Simulation summary

compound & space group & system & method & remark & result \\
\hline
(001)-oriented Cs2 Ge2 Hg3 S8 surface & P-1 & 8.5 Å thick layer & GGA-PBEsol & - & ionization energy 5.73 eV \\
TiIrAl3 & Pm-3m & neutral Ti vacancy, 30-atom cell & r²SCAN & - & near-Fermi-level density of states (DOS, window half-width ≈ 0.4 eV) 0.478 states/eV per atom; spin polarization P close to the Fermi level 35.86 %; net spin magnetic moment per cell 4.979 μ_B; largest atomic spin magnetic moment 0.763 μ_B \\
Ga2 In2 La3 & C2/m & - & r2SCAN+SOC & - & calculated Eg 0.00 eV \\
(100)-oriented Ru1 Sn3 Y1 surface & I4mm & 7.0 Å thick layer & LDA & - & calculated Eg 0.00 eV \\
(110)-oriented Pu1 Te1 surface & Fm-3m & 6.5 Å thick layer & PBEsol+SOC & - & near-Fermi-level density of states (DOS, window half-width ≈ 0.2 eV) 3.636 states/eV per atom; largest atomic spin magnetic moment 5.308 μ_B; maximum absolute site-resolved orbital moment m_orb 2.468 μ_B \\
Co1 Fe1 Ni6 & Fm-3m & - & EAM (force field) & - & bulk modulus 172 GPa \\
(010)-oriented Cd5 Mg1 Te6 surface & Cm & 6.9 Å thick layer & r2SCAN+D3(BJ)-ATM & - & surface energy 0.38 J/m² \\
Cd2 Mn1 Nb1 O6 & C2 & - & HSE & not the ground state & calculated Eg 2.89 eV \\
Ge1 Ru6 Si5 & Pmmm & neutral missing Si atom (site 1 of 3), calculated in a cell of 24 atoms & GGA-PBEsol & - & near-Fermi-level density of states (DOS, window half-width ≈ 0.4 eV) 0.382 states/eV per atom \\
(100)-oriented Al1 Pd5 Zn2 surface & I4/mmm & 10.0 Å thick layer & GGA-PBEsol & - & surface energy 1.68 J/m² \\
Al1 Ir4 La2 Sn3 & P-4m2 & neutral missing Sn atom (5-fold site), 30-atom supercell, referenced to the pure elements & vdW-DF-C09 & doubtful: it includes the strain energy of another functional's geometry & formation energy E_f 2.93 eV \\
(110)-oriented Ir1 Ni1 O4 surface & I4₁md & 4.4 Å thick layer & GGA-PBEsol & - & near-Fermi-level density of states (DOS, window half-width ≈ 0.2 eV) 0.565 states/eV per atom; spin polarization P close to the Fermi level -10.16 % \\